Calculated properties

Formula & Functional & Shortest bond from adsorbate C to surface Ir [Å] & Longest C-C bond length within the adsorbate [Å] & C-H bond length within the adsorbate [Å] \\
\hline
CCHC adsorbed on Ir(211) & rev-vdW-DF2 & 1.90 & 1.45 & 1.09 \\